Calculated properties

Formula & Case & Theory & Remark & Result \\
\hline
amorphous InGaZnO4 cooled from the melt at 3 K/ps & O atom (bonded to 1 In and 3 Zn; 3.21 Å from the defect) at an O vacancy holding two H (charge +2; as one H on metal and a hydroxyl; the missing O was bonded to 3 In and 1 Zn; nearest metals In at 2.1 Å, In at 2.1 Å, In at 2.6 Å, Zn at 2.7 Å and Ga at 3.2 Å) & HSE06 on r2SCAN geometries & such values missed their lab check; a learned potential made the glass & ¹⁷O quadrupole coupling C_Q (eQV_zz/h) -3.22 MHz \\
amorphous mixed oxide of indium, gallium and zinc in the atomic proportions 3:1:2 & O atom (bonded to 2 In and 1 Ga; 3.78 Å from the defect) at an O vacancy holding one H (charge +1; as H on metal; the missing O was bonded to 2 In and 2 Zn; nearest metals Zn at 1.9 Å, In at 2.1 Å, In at 2.9 Å, Zn at 3.1 Å and Ga at 3.1 Å) & LAK on r2SCAN geometries & such values missed their lab check; a learned potential made the glass & ¹⁷O quadrupole coupling C_Q (eQV_zz/h) 5.18 MHz \\
amorphous mixed oxide of indium, gallium and zinc in the atomic proportions 4:2:3 & O atom (of a hydroxyl; neighbours In at 2.24 Å (which has 5 O), In at 2.26 Å (6 O), In at 2.32 Å (6 O); H at 0.984 Å; 0.98 Å from the defect) at interstitial H (charge -1; as a hydroxyl; nearest metals In at 2.3 Å, Zn at 2.5 Å, In at 2.6 Å, Zn at 2.8 Å and In at 2.9 Å) & LAK on r2SCAN geometries & such values missed their lab check; a learned potential made the glass; metals trap two of the electrons, and in HSE06 such forms are almost never as stable as charge +1; includes a lasting rearrangement of the glass & ¹⁷O quadrupole coupling C_Q (eQV_zz/h) -5.54 MHz; electric-field-gradient (EFG) asymmetry η 0.26 \\
a-InZnO (In:Zn = 2:1) & O atom (of a hydroxyl; neighbours Zn at 2.02 Å (which has 4 O), Zn at 2.13 Å (5 O), In at 2.24 Å (6 O); H at 0.982 Å; 0.98 Å from the defect) at interstitial H (charge +1; as a hydroxyl; nearest metals Zn at 2.3 Å, In at 2.6 Å, In at 2.6 Å, Zn at 2.6 Å and In at 2.9 Å) & LAK on r2SCAN geometries & such values missed their lab check; a learned potential made the glass & ¹⁷O quadrupole coupling C_Q (eQV_zz/h) -4.78 MHz; electric-field-gradient (EFG) asymmetry η 0.30 \\